Simulation summary

| Crystal | Space group | System | Theory | Remark | Result |
|---|---|---|---|---|---|
| Co₃CuAl₂ | P4mm | - | DFT (r2SCAN) | doubtful | incompressibility 131 GPa |
| ordered BaSe₀.₇₅Te₀.₂₅ | I4/mmm | - | DFT (PBEsol) | - | εs 14.6 |
| TaWS₂Te₂ | P3m1 | - | rVV10 | - | softest optical mode frequency at q = 0 (negative if unstable) 18.33 cm⁻¹ |
| Ti₃NbAl₄ | Pm | - | OFR2 | - | density of states N(E) averaged over approximately EF ± 0.2 eV 0.607 states/eV per atom |
| Rb₂TaNbO₆ | R3m | - | DFT (r2SCAN) | doubtful | reciprocal of the direction-averaged inverse hole effective mass 1.792 mₑ |
| Li4AgI5 | R3m | - | PET-OMat-S (machine-learned potential) | without LO-TO splitting | ω_max(Γ) 304 cm⁻¹ |
| Mg2CdZnO4 | P4mm | -1.5% biaxial strain in the (001) plane | DFT (r2SCAN) | - | strain energy 2.668 meV atom⁻¹; mean biaxial stress (tension positive) -2.561 GPa |
| HfMoSi₂C₄ | P3m1 | - | DFT (r2SCAN) | - | softest optical mode frequency at q = 0 (negative if unstable) 40.59 cm⁻¹ |
| Ga5PAsSb3 | Imm2 | at 1 GPa | DFT (r2SCAN) | - | volume 25.3 Å3/atom |
| Sc₄La₃BiO₁₂ | P1 | - | CAM-B3LYP | - | computed smallest direct gap 7.638 eV |
| TaMoN₂ | P321 | - | HSEsol+SOC | - | volume 10.8 Å3/atom |
| LiIrS₂ | P3̄m1 | - | GAM | - | elastic Debye temperature θD 312.2 K |
| MgTiAuZn | F4̄3m | lattice fixed to that of MgZrAuZn | DFT (r2SCAN) | without LO-TO splitting | ω_max(Γ) 229 cm⁻¹ |
| IrAgZn₄Si₂ | P6̄m2 | - | mBEEF | - | formation enthalpy 0.00 eV/atom |
| RbNaAg₄Au₂S₄ | C2/m | - | HSE12 | - | isotropic aggregate VS 0.805 km/s; elastic Debye temperature θD 87.39 K |
| Cd5Mn3Se4Te4 | R3m | - | MACE-MPA-0 (machine-learned potential) | not the ground state | incompressibility 39 GPa |